First-principles data

Crystal, Space group, Case, Theory, Result
ordered Hf1.5Zr1.5N2, C2/m, +1.5% axial strain in the [001] direction, PBE, longest center-to-vertex distance in the Zr coordination polyhedron 2.315 Å; average Poisson strain -0.342 %
Pb2ZrTiO6, Pmm2, under 15 GPa, r2SCAN, longest center-to-vertex distance in the Zr coordination polyhedron 2.132 Å; volume change -9.339 %
ordered Zr0.8Hf0.2O2, Immm, under 6 GPa, r2SCAN, longest center-to-vertex distance in the Zr coordination polyhedron 2.189 Å; volume change -2.181 %
CaZrCo4Si4, C2/m, -2.25% axial strain in the [010] direction, PBEsol, longest center-to-vertex distance in the Zr coordination polyhedron 3.093 Å; average Poisson strain 0.701 %